| compound | space group | functional | result |
|---|---|---|---|
| LiCuAl2S4 | I-4 | r2SCAN | electron mass (in the ab plane) 0.37 m_e; electron mass (along c) 0.68 m_e |
| Na6OCl4 | R-3c | r2SCAN | electron mass (in the ab plane) 0.43 m_e; electron mass (along c) 0.42 m_e |
| Ba3P14 | P2_1/c | r2SCAN | electron mass (at 17° from the normal to the bc plane) 0.65 m_e; electron mass (at 17° from c) 0.96 m_e; electron mass (along b) 1.5 m_e |
| Ag2PdAuBr6 | P1 | r2SCAN+rVV10 | electron mass (at 7° from [01−1]) 5.6 m_e; electron mass (at 22° from the normal to the bc plane) 10 m_e; electron mass (along [111]) 16 m_e |
| FrPu2Cl7 | Cmmm | r2SCAN+rVV10 | electron mass (along b) 4.7 m_e; electron mass (along a) 12 m_e |
| Cs2U3HfO12 | R-3m | r2SCAN | electron mass (in the ab plane) 13 m_e |
| YB12H12 | C2/c | r2SCAN | electron mass (along b) 0.66 m_e; electron mass (along a) 2.2 m_e |
| C16H8F6O6S2 | P-1 | r2SCAN+rVV10 | electron mass (along a) 0.95 m_e |
| C4H8N2OS | P21/c | r2SCAN+rVV10 | electron mass (along b) 2.1 m_e; electron mass (at 25° from the normal to the bc plane) 2.4 m_e; electron mass (at 3° from [10−1]) 7.0 m_e |
| CrCmO4 | I4_122 | r2SCAN+U | electron mass (in the ab plane) 3.5 m_e; electron mass (along c) 2.4 m_e |
| NbAsO4 | Pna2_1 | r2SCAN | electron mass (along b) 2.2 m_e; electron mass (along a) 5.9 m_e; electron mass (along c) 23 m_e |
| PdCrBr6 | C2/m | r2SCAN+U+rVV10 | electron mass (at 10° from c) 2.9 m_e; electron mass (at 10° from the normal to the bc plane) 11 m_e |
| AgCuP2S6 | C2/c | r2SCAN | electron mass (at 2° from c) 1.0 m_e; electron mass (at 2° from the normal to the bc plane) 2.0 m_e; electron mass (along b) 2.8 m_e |
| Sr2CrSbO6 | I4/m | r2SCAN+U | electron mass (in the ab plane) 0.74 m_e; electron mass (along c) 0.84 m_e |
| Zn2Mn3O8 | C2/m | r2SCAN+U | electron mass (at 13° from the normal to the ab plane) 0.78 m_e; electron mass (along b) 1.7 m_e; electron mass (at 13° from a) 2.1 m_e |
| RbLaSnS4 | P2_1/m | r2SCAN+rVV10 | electron mass (along b) 0.50 m_e; electron mass (at 6° from a) 0.85 m_e; electron mass (at 6° from the normal to the ab plane) 5.3 m_e |
| Na2BaSiS4 | I-42m | r2SCAN+rVV10 | electron mass (in the ab plane) 0.55 m_e; electron mass (along c) 0.40 m_e |
| CrSCl | Pmmn | r2SCAN+rVV10 | electron mass (along b) 0.19 m_e; electron mass (along a) 9.3 m_e; electron mass (along c) 39 m_e |
| BaVOF4 | Pca2_1 | r2SCAN+U | electron mass (along c) 1.9 m_e |
| LiCaPuO5 | C2/c | r2SCAN | electron mass (at 2° from [101]) 2.4 m_e; electron mass (at 7° from [10−1]) 25 m_e; electron mass (along b) 25 m_e |
| beta-Ag2CO3 | - | r2SCAN | electron mass (in the ab plane) 0.63 m_e; electron mass (along c) 1.6 m_e |
| Sr2NpPuO6 | P2_1/c | r2SCAN | electron mass (at 8° from c) 5.9 m_e; electron mass (along b) 6.9 m_e; electron mass (at 8° from the normal to the bc plane) 30 m_e |
| MgPH | C2 | r2SCAN | electron mass (at 11° from a) 0.39 m_e; electron mass (along b) 0.41 m_e; electron mass (at 11° from the normal to the ab plane) 1.2 m_e |
| Se2F | P1 | r2SCAN+rVV10 | electron mass (at 7° from [011]) 0.25 m_e; electron mass (at 13° from the normal to the bc plane) 1.4 m_e; electron mass (at 12° from [11−1]) 5.7 m_e |
| BaHgP2O7 | P-1 | r2SCAN | electron mass (at 4° from the normal to the bc plane) 0.40 m_e; electron mass (at 4° from b) 0.70 m_e; electron mass (normal to the ab plane) 1.6 m_e |
| perovskite EuScO3 | - | r2SCAN | electron mass (along b) 8.2 m_e; electron mass (along c) 11 m_e; electron mass (along a) 31 m_e |
| PbHgNpBr6 | P-31c | r2SCAN+rVV10 | electron mass (in the ab plane) 43 m_e |
| HgBeSe2 | Pna2_1 | r2SCAN | electron mass (along c) 0.14 m_e; electron mass (along b) 0.15 m_e; electron mass (along a) 0.21 m_e |
| C8H20N2O2S | C2/c | r2SCAN+rVV10 | electron mass (at 2° from a) 0.96 m_e; electron mass (along b) 1.6 m_e; electron mass (at 2° from the normal to the ab plane) 2.9 m_e |
| Ag3FeF7 | Cm | r2SCAN+U | electron mass (at 20° from the normal to the bc plane) 1.4 m_e; electron mass (at 20° from c) 13 m_e; electron mass (along b) 16 m_e |
| Cu3ZnV4O14 | P1 | r2SCAN | electron mass (at 6° from c) 2.2 m_e; electron mass (at 6° from [1−10]) 3.0 m_e; electron mass (at 19° from [110]) 15 m_e |
| CsRbNaAs | P-3m1 | r2SCAN+rVV10 | electron mass (in the ab plane) 0.17 m_e; electron mass (along c) 0.23 m_e |